DFT results

r2SCAN+rVV10 predicts that CaAs2O6 (P-31m, no. 162) has a bulk modulus K of 138 GPa.